First-principles data

orthorhombic FeNi4Cu (#47)
functional: r²SCAN
J_s: 0.97 T
P(E_F): -74 %